r²SCAN predicts that SnGaCu4 [Cmcm, no. 63] has a shear modulus G of 46.8 GPa, an E-modulus of 124 GPa, a Poisson's ratio σ of 0.33, a density of 8.61 g/cm3, a bulk modulus under hydrostatic loading of 121 GPa and a universal elastic anisotropy (AU) of 1.2.